Computed values

| Compound | Symmetry | System | Theory | Remark | Result | experiment |
|---|---|---|---|---|---|---|
| cubic antiperovskite Na3OCl | - | ε_biax = +1% in the (111) plane | GGA-PBEsol | - | CBM effective mass 0.35 mₑ | - |
| Cu2 O3 | #224 | cell parameters taken from Ag2O3 | LDA | - | electronic density of states near the Fermi level (within about 0.2 eV) 1.042 states/eV per atom; maximum local spin moment 0.000 Bohr magnetons | - |
| Al1 O3 Sc1 | #15 | - | GGA-PBE | - | ΔH_f -3.15 eV per atom | - |
| tetragonal HfO2 | - | - | HSE06@PBE | - | calculated minimum direct energy gap 6.587 eV | HfO2 (phase not stated): smallest direct gap 5.9 eV |
| BaPbN2C2S2Cl2 | Pm | -1.6% uniaxial strain along [010] | GGA-PBEsol | - | E(ε) − E(0) 0.480 meV/atom; uniaxial stress (tension positive) -0.414 GPa | - |
| Bi1 Hg1 Mg1 | #216 | - | r2SCAN+D3(BJ) | - | ΔH_f 0.03 eV per atom | - |
| Fe1 Ga1 Mo1 | #107 | - | GGA-PBE | doubtful | electronic density of states near the Fermi level (within about 0.2 eV) 0.746 states/eV per atom; average v_F 2.972 10⁵ m/s | - |
| Hg1 Mg1 Te3 Zn1 | #156 | ε_biax = -4.5% in the (0001) plane | MACE-MPA-0 (machine-learned potential) | - | E(ε) − E(0) 35.02 meV/atom; average in-plane stress (tensile positive) -3.885 GPa | - |
| alpha-Sn | Fd-3m | - | GGA-PBE | - | VRH Poisson's ratio 0.259; H_V (empirical estimate) 3.175 GPa; speed of sound (longitudinal, polycrystalline) 3.462 km/s; polycrystalline shear wave velocity 1.974 km/s; Debye temperature from elastic constants 196.8 K | Debye temperature 210 K (gray, calorimetric, low-temperature limit); Sn (I41/amd): Poisson's ratio 0.33 (293 K, annealed), Vickers hardness 0.05 GPa, transverse speed of sound 1.7 km/s (approximate); Sn (phase not stated): longitudinal speed of sound 3.32 km/s (plate (bulk) velocity) |
| O6 Pb2 Ti1 Zr1 | #99 | uniaxially strained by -3% along [110], zero transverse strain | GLLB-SC | - | calculated minimum direct energy gap 3.570 eV | - |
| Al2 In2 N6 Sc1 Y1 | #156 | [0001] axis strained uniaxially by -0.5% | GGA-PBEsol | - | direction-averaged hole mass m_h (harmonic mean) 0.685 mₑ; E(ε) − E(0) 0.351 meV/atom; uniaxial stress (tension positive) -1.841 GPa | - |
| Ir1 V3 | #223 | cell parameters taken from Ti3Ir | PET-MAD-S 1.6 (machine-learned potential) | - | lowest zone-centre optic mode frequency (negative when imaginary) 97.50 cm-1 | - |
| Ge1 Hf2 O8 Ti1 | #25 | - | GGA-PBEsol | - | mass per unit volume 8.059 g cm⁻³; ⟨d_NN⟩ 1.957 angstrom; lattice parameter along the a axis 3.391 angstrom; lattice constant b 3.507 angstrom; c-axis lattice parameter 10.49 angstrom; average of the 4 shortest interatomic distances from the Ge site 1.927 angstrom | - |
| Ge2 Ru1 | #225 | - | GGA-PBEsol | - | lowest zone-centre optic mode frequency (negative when imaginary) 153.5 cm-1 | - |
| Ga4 S1 Se1 Te2 | - | two-dimensional (2D) nanosheet, uniaxial strain ε_xx = +1%, x ∥ shortest lattice vector | GGA-PBE | doubtful | IP 5.58 eV | - |
| PbHf2W2S6 | P4/mmm | - | GGA-PBEsol | - | mass per unit volume 8.845 g cm⁻³; ⟨d_NN⟩ 2.509 angstrom; lattice parameter along the a axis 4.786 angstrom; c-axis lattice parameter 9.215 angstrom; average of the 12 shortest interatomic distances from the Pb site 3.294 angstrom | - |